When LuInV2O8 (I-4) is calculated with r2SCAN, the maximum zone-centre phonon frequency ω_max of the modelled cell is 835.8 cm-1 and the ΔE_mix vs. I41/a LuVO4 and I41/a InVO4 is 2.737 meV per atom. When Sn3Ge3S2Te4 (Cm) is calculated with PBEsol (remark: doubtful: the cells may differ in a second way, such as a distortion that only some of them made, so their differences needn't come from the stated change), the maximum zone-centre phonon frequency ω_max of the modelled cell is 196.9 cm-1. We ran r2SCAN on Ni2Al3In (Pn-3m) and found that its maximum zone-centre phonon frequency ω_max of the modelled cell is 296.6 cm-1 and its ΔE_mix vs. Fm-3m NiIn2 and Fm-3m NiAl2 is 63.23 meV per atom. We ran PBEsol on Pb4SnS3Te2 (Imm2) and found that its maximum zone-centre phonon frequency ω_max of the modelled cell is 211.5 cm-1. When ZrPb3O8 (C222) is calculated with r2SCAN, the maximum zone-centre phonon frequency ω_max of the modelled cell is 695.7 cm-1. We ran PET-OMAD-S (machine-learned potential) on CuAgIn2S4 (I-4) and found that its maximum zone-centre phonon frequency ω_max of the modelled cell is 312.6 cm-1 and its ΔE_mix vs. I-42d CuInS2 and I-42d AgInS2 is 4.773 meV per atom. When ZnHgTi2O6 (R3) is calculated with CAM-B3LYP, the maximum zone-centre phonon frequency ω_max of the modelled cell is 726.1 cm-1. When LiCa2PSe (P4/mmm) is calculated with r2SCAN+D3(BJ)-ATM, the maximum zone-centre phonon frequency ω_max of the modelled cell is 731.4 cm-1. When CsRbNaP (P63mc) is calculated with vdW-DF3-opt2 (remark: doubtful), the maximum zone-centre phonon frequency ω_max of the modelled cell is 171.8 cm-1. When Y3LuO (Pm-3m) is calculated with SevenNet-l3i5 (machine-learned potential) (remark: doubtful: the result may have an error that comes from the set-up or the analysis), the maximum zone-centre phonon frequency ω_max of the modelled cell is 301.8 cm-1. We ran LDA on SbPSSe2 (Cm) and found that its maximum zone-centre phonon frequency ω_max of the modelled cell is 325.0 cm-1. When Cs2CdZnF6 (Fm-3m) is calculated with r2SCAN, the maximum zone-centre phonon frequency ω_max of the modelled cell is 453.3 cm-1. When TiGeO4 (I-4m2) is calculated with PBEsol, the maximum zone-centre phonon frequency ω_max of the modelled cell is 809.9 cm-1 and the ΔE_mix vs. I41/amd TiO2 and I41/amd GeO2 is 10.16 meV per atom. When NaLiZrSe3 (C2/m) is calculated with PBEsol, the maximum zone-centre phonon frequency ω_max of the modelled cell is 278.7 cm-1, the ΔE_mix vs. C2/m Na2ZrSe3 and C2/m Li2ZrSe3 is 5.798 meV per atom and the hole effective mass m_h* harmonically averaged over directions is 0.385 mₑ. We ran HSE06 on PbTiO3 (Pnma) (same cell size and shape as CaTiO3) and found that its maximum zone-centre phonon frequency ω_max of the modelled cell is 930.8 cm-1. When SrCaO2 (P4/mmm) is calculated with PBEsol, the maximum zone-centre phonon frequency ω_max of the modelled cell is 375.1 cm-1 and the ΔE_mix vs. Fm-3m SrO and Fm-3m CaO is 50.02 meV per atom.